Ag11ScRuO16P3 (P1, #1) by r2SCAN → E_form -1.24 eV/atom
ReFeB4 (Pmma) by PBEsol → E_form -0.35 eV/atom
ordered Ge0.6Si0.4 (P41212, #92) by r2SCAN+rVV10 → E_form 0.04 eV/atom
GaSiTe (R-3m) by r2SCAN+D4 → E_form -0.25 eV/atom
BeZnP4 (beryllium zinc phosphide) (Pbca, #61) by r2SCAN → E_form -0.38 eV/atom
HfSr4Ge3O12 (Im-3m, #229) by r2SCAN → E_form -2.75 eV/atom
Sm2MgZrO6 (samarium magnesium zirconium oxide) (P21/c, #14) by HSE06 → E_form -3.42 eV/atom
Ni2Nb9S6 (nickel niobium sulfide) (P-62m, #189) by r2SCAN+rVV10 → E_form -0.90 eV/atom
La2C2As (Cmmm, #65) by r2SCAN → E_form -0.86 eV/atom
Ni-Os-Al compound Ni3Os2Al6 (Immm, #71) by r2SCAN → E_form -0.59 eV/atom
Nd2GeO5 (P21/c, #14) by r2SCAN → E_form -3.07 eV/atom
Ba2ZrTiS6 (barium zirconium titanium sulfide) (P21/c, #14) by r2SCAN+rVV10 → E_form -2.05 eV/atom